crystal, space group, system, theory, remark, result
calcium fluoride (CaF₂), "Fm3̄m, #225", "Ca-vacancy-assisted migration of Ca-site Na, path: the lowest for long-range travel, charge -3", DFT-r2SCAN, the pair may not be bound; a rival form or path lies close; not checked against measurements, "migration barrier at a hydrostatic volumetric strain of -1.5% 2.089 eV; migration barrier at a hydrostatic volumetric strain of +1.5% 1.920 eV; activation energy for migration in the most favorable orientation, (001) biaxial strain of -2% 1.977 eV; activation energy for migration in the most favorable orientation, (001) biaxial strain of +2% 1.694 eV; lowest migration barrier over all orientations with uniaxial stress along [110] giving -1% strain 1.946 eV; lowest migration barrier over all orientations with uniaxial stress along [110] giving +1% strain 1.946 eV"
cubic BAs, F-43m, "Be migration by the interstitial mechanism, path: the lowest for long-range travel, charge +2", DFT-r2SCAN, not checked against measurements, "migration barrier at a hydrostatic volumetric strain of -1.5% 1.259 eV; migration barrier at a hydrostatic volumetric strain of +1.5% 1.189 eV; activation energy for migration in the most favorable orientation, (001) biaxial strain of -2% 1.291 eV; activation energy for migration in the most favorable orientation, (001) biaxial strain of +2% 1.146 eV; lowest migration barrier over all orientations with uniaxial stress along [110] giving -1% strain 1.231 eV; lowest migration barrier over all orientations with uniaxial stress along [110] giving +1% strain 1.197 eV"
zinc-blende GaP, F-43m, "Cl migration by the interstitial mechanism, path: the lowest for long-range travel, charge -1", DFT-r2SCAN, a rival form or path lies close; not checked against measurements, "migration barrier at a hydrostatic volumetric strain of -1.5% 0.637 eV; migration barrier at a hydrostatic volumetric strain of +1.5% 0.615 eV; activation energy for migration in the most favorable orientation, (001) biaxial strain of -2% 0.592 eV; activation energy for migration in the most favorable orientation, (001) biaxial strain of +2% 0.577 eV; lowest migration barrier over all orientations with uniaxial stress along [110] giving -1% strain 0.572 eV; lowest migration barrier over all orientations with uniaxial stress along [110] giving +1% strain 0.549 eV"
cubic diamond (carbon), -, "interstitial Mo diffusion, path: the lowest for long-range travel, charge 0", DFT-r2SCAN, this method missed its lab check, "migration barrier at a hydrostatic volumetric strain of -1.5% 4.109 eV; migration barrier at a hydrostatic volumetric strain of +1.5% 3.992 eV; activation energy for migration in the most favorable orientation, (001) biaxial strain of -2% 4.388 eV; activation energy for migration in the most favorable orientation, (001) biaxial strain of +2% 3.657 eV; lowest migration barrier over all orientations with uniaxial stress along [110] giving -1% strain 4.027 eV; lowest migration barrier over all orientations with uniaxial stress along [110] giving +1% strain 3.993 eV"
θ-aluminium oxide, "C2/m, #12", "interstitial Ga diffusion, path: the lowest for long-range travel along one line, charge +3", DFT-r2SCAN, a rival form or path lies close; not checked against measurements, "migration barrier at a hydrostatic volumetric strain of -1.5% 0.664 eV; migration barrier at a hydrostatic volumetric strain of +1.5% 0.689 eV; migration barrier Em (ε_biaxial = +2%, (001) plane) 0.622 eV; migration energy at -1% strain under uniaxial stress along [100] 0.665 eV; migration energy at +1% strain under uniaxial stress along [100] 0.697 eV"
fcc nickel, -, "Ni-vacancy-assisted migration of Ni-site Re, path: the lowest for long-range travel", RPBE, a rival form or path lies close; this method missed its lab check, "migration barrier at a hydrostatic volumetric strain of -1.5% 1.654 eV; migration barrier at a hydrostatic volumetric strain of +1.5% 1.651 eV; activation energy for migration in the most favorable orientation, (111) biaxial strain of -2% 1.602 eV; activation energy for migration in the most favorable orientation, (111) biaxial strain of +2% 1.593 eV; lowest migration barrier over all orientations with uniaxial stress along [100] giving -1% strain 1.608 eV; lowest migration barrier over all orientations with uniaxial stress along [100] giving +1% strain 1.568 eV"
zinc blende Si₀.₅Ge₀.₅, "F4̄3m, #216", "interstitial vanadium diffusion, an ordered alloy, path: the lowest for long-range travel, charge 0", DFT-r2SCAN, a change of spin could lower the barrier; not checked against measurements, "migration barrier at a hydrostatic volumetric strain of -1.5% 1.426 eV; migration barrier at a hydrostatic volumetric strain of +1.5% 1.231 eV; activation energy for migration in the most favorable orientation, (001) biaxial strain of -2% 1.465 eV; activation energy for migration in the most favorable orientation, (001) biaxial strain of +2% 1.135 eV; lowest migration barrier over all orientations with uniaxial stress along [110] giving -1% strain 1.337 eV; lowest migration barrier over all orientations with uniaxial stress along [110] giving +1% strain 1.274 eV"
zinc blende indium(III) phosphide, -, "interstitial Ga diffusion, path: the lowest for long-range travel, charge +1", DFT-r2SCAN, this method missed its lab check, "migration barrier at a hydrostatic volumetric strain of -1.5% 1.116 eV; migration barrier at a hydrostatic volumetric strain of +1.5% 1.081 eV; activation energy for migration in the most favorable orientation, (001) biaxial strain of -2% 1.110 eV; activation energy for migration in the most favorable orientation, (001) biaxial strain of +2% 1.069 eV; lowest migration barrier over all orientations with uniaxial stress along [110] giving -1% strain 1.071 eV; lowest migration barrier over all orientations with uniaxial stress along [110] giving +1% strain 1.059 eV"
cubic scandium(III) oxide, -, "interstitial Ge diffusion, path: the lowest for long-range travel, charge 0", DFT-r2SCAN, a rival form or path lies close; not checked against measurements, "migration barrier at a hydrostatic volumetric strain of -1.5% 1.470 eV; migration barrier at a hydrostatic volumetric strain of +1.5% 1.299 eV; activation energy for migration in the most favorable orientation, (001) biaxial strain of -2% 1.233 eV; lowest migration barrier over all orientations with uniaxial stress along [110] giving -1% strain 1.313 eV; lowest migration barrier over all orientations with uniaxial stress along [110] giving +1% strain 1.333 eV"
c-boron nitride, -, "interstitial Al diffusion, path: the lowest for long-range travel, charge +3", DFT-r2SCAN, not checked against measurements, "migration barrier at a hydrostatic volumetric strain of -1.5% 2.685 eV; migration barrier at a hydrostatic volumetric strain of +1.5% 2.579 eV; activation energy for migration in the most favorable orientation, (001) biaxial strain of -2% 2.727 eV; activation energy for migration in the most favorable orientation, (001) biaxial strain of +2% 2.508 eV; lowest migration barrier over all orientations with uniaxial stress along [110] giving -1% strain 2.554 eV; lowest migration barrier over all orientations with uniaxial stress along [110] giving +1% strain 2.497 eV"